Computed values

NiIr in P4/mmm
functional: DFT-r2SCAN
R(450 nm): 72 %
R(550 nm): 76 %
R(633 nm): 78 %
R(650 nm): 78 %

La2Ni3AgAs4 in P-4m2
functional: DFT-r2SCAN
R(450 nm): 42 %
R(550 nm): 47 %
R(633 nm): 45 %
R(650 nm): 45 %

SrAg2Au4 in I4/mmm
functional: DFT-r2SCAN
R(450 nm): 50 %
R(550 nm): 71 %
R(633 nm): 72 %
R(650 nm): 71 %

LaAgAu2 in Pmmn
functional: DFT-r2SCAN
R(450 nm): 52 %
R(550 nm): 56 %
R(633 nm): 59 %
R(650 nm): 59 %